First-principles data

Compound; Space group; Method; Effective mass of electrons along the crystallographic b axis [mₑ]; Electron m* at 23° relative to [101̄] [mₑ]
AgC₅O₃NH₄S; C2, No. 5; r2SCAN+rVV10; 1.6; 41